Simulation summary

CH3OH* → CH3O* + H* step on the (111) facet of Rh precovered with 1.3 hfac per nm², 1.57 nm² cell, hfac: hexafluoroacetylacetonate | harmonic transition-state theory on r²SCAN+rVV10//rev-vdW-DF2 (remark: the same calculation in rev-vdW-DF2 missed its lab check on clean surfaces' barriers; the barrier may be too high, as the path starts above the reactants' lowest state; the slab's lower magnetic state isn't used) | 200 °C forward rate constant, log10(k/s⁻¹): 1.5 | 300 °C forward rate constant, log10(k/s⁻¹): 3.7 | 400 °C forward rate constant, log10(k/s⁻¹): 5.2 | log10 of the site-normalized backward rate constant in s⁻¹ at unit coverages, 300 °C: 3.2
surface reaction Si3H8* → SiH3SiH2SiH2* + H* on silicon-terminated CoSi2(111) precovered with 0.7 iPr-dad/nm², 1.49 nm² cell, iPr-dad: 1,4-diisopropyl-1,4-diazabutadiene | harmonic transition-state theory on RPBE//rev-vdW-DF2 (remark: the reactant is unbound in this method, so this means little) | 200 °C forward rate constant, log10(k/s⁻¹): 6.6 | 300 °C forward rate constant, log10(k/s⁻¹): 7.7 | 400 °C forward rate constant, log10(k/s⁻¹): 8.4